Calculations on LaGe3 in Cmcm with DFT-r2SCAN yield a volume-normalised absorption cross-section of a small spherical particle in water over 400–700 nm of 17 μm²/μm³ and a volume-normalised absorption cross-section of a small spherical particle in water over 700–1350 nm of 3.6 μm²/μm³.
With DFT-r2SCAN, we obtain for cubic IrPdZnGa in #216 a volume-normalised absorption cross-section of a small spherical particle in water over 400–700 nm of 22 μm²/μm³ and a volume-normalised absorption cross-section of a small spherical particle in water over 700–1350 nm of 6.5 μm²/μm³.
Calculations on NiPd2Au in R-3m with DFT-r2SCAN yield a volume-normalised absorption cross-section of a small spherical particle in water over 400–700 nm of 15 μm²/μm³ and a volume-normalised absorption cross-section of a small spherical particle in water over 700–1350 nm of 3.9 μm²/μm³.
With DFT-r2SCAN, we obtain for orthorhombic MgRhZn in #74 a volume-normalised absorption cross-section of a small spherical particle in water over 400–700 nm of 22 μm²/μm³ and a volume-normalised absorption cross-section of a small spherical particle in water over 700–1350 nm of 6.1 μm²/μm³.
Calculations on tetragonal LaFe2Ge2 in #139 with DFT-r2SCAN yield a volume-normalised absorption cross-section of a small spherical particle in water over 400–700 nm of 16 μm²/μm³ and a volume-normalised absorption cross-section of a small spherical particle in water over 700–1350 nm of 6.1 μm²/μm³.
With DFT-r2SCAN, we obtain for orthorhombic ScMg6Zn6 in #71 a volume-normalised absorption cross-section of a small spherical particle in water over 400–700 nm of 8.4 μm²/μm³ and a volume-normalised absorption cross-section of a small spherical particle in water over 700–1350 nm of 2.8 μm²/μm³.
Calculations on Ca3Mg3In2 in P-62m with DFT-r2SCAN yield a volume-normalised absorption cross-section of a small spherical particle in water over 400–700 nm of 31 μm²/μm³ and a volume-normalised absorption cross-section of a small spherical particle in water over 700–1350 nm of 4.6 μm²/μm³.
Calculations on monoclinic Nb2PdSe4S2 in #12 with r2SCAN+rVV10 yield a volume-normalised absorption cross-section of a small spherical particle in water over 400–700 nm of 9.3 μm²/μm³ and a volume-normalised absorption cross-section of a small spherical particle in water over 700–1350 nm of 4.9 μm²/μm³.
Calculations on orthorhombic SrCaPdAu in #38 with DFT-r2SCAN yield a volume-normalised absorption cross-section of a small spherical particle in water over 400–700 nm of 28 μm²/μm³ and a volume-normalised absorption cross-section of a small spherical particle in water over 700–1350 nm of 7.9 μm²/μm³.
With DFT-r2SCAN, we obtain for monoclinic PtAg6Au5 in #12 a volume-normalised absorption cross-section of a small spherical particle in water over 400–700 nm of 33 μm²/μm³ and a volume-normalised absorption cross-section of a small spherical particle in water over 700–1350 nm of 2.4 μm²/μm³.
With r2SCAN+rVV10, we obtain for orthorhombic Ba4AgTe3 in #47 a volume-normalised absorption cross-section of a small spherical particle in water over 400–700 nm of 7.5 μm²/μm³ and a volume-normalised absorption cross-section of a small spherical particle in water over 700–1350 nm of 3.3 μm²/μm³.
With DFT-r2SCAN, we obtain for hexagonal LaMn2Rh3 in #191 a volume-normalised absorption cross-section of a small spherical particle in water over 400–700 nm of 15 μm²/μm³ and a volume-normalised absorption cross-section of a small spherical particle in water over 700–1350 nm of 4.2 μm²/μm³.